DFT results

Task: estimate the r²SCAN+rVV10 result for Th5Bi3 (P63/mcm).
Answer: resistivity times mean free path along worst axis 28.6 ×10⁻¹⁶ Ω m² and spin polarisation of current -6 %

Q: What does r2SCAN give for Sc5Ge2As (I4/mcm)?
A: The resistivity times mean free path along worst axis is 29.1 ×10⁻¹⁶ Ω m² and the spin polarisation of current is 20 %.

Task: estimate the r2SCAN result for Al₂Au₃PdZr₂ (No. 156).
Answer: resistivity times mean free path along worst axis 36.8 ×10⁻¹⁶ Ω m²

Task: estimate the r2SCAN result for Rh₄Sc₃ (No. 148).
Answer: resistivity times mean free path along worst axis 21.9 ×10⁻¹⁶ Ω m²